Q: What does r2SCAN on HSE06 geometries give for Va_O in wurtzite ZnO (charge +1, spin 1/2, about C3v symmetry, nucleus: Zn with 3 O at 1.92 Å, 3.41 Å from the atom with the most spin) (remark: this charge is never the stable one)?
A: The C_Q(⁶⁷Zn) is 49.3 MHz and the integrated spin magnetization in the atom's Voronoi volume is 0.121 electrons.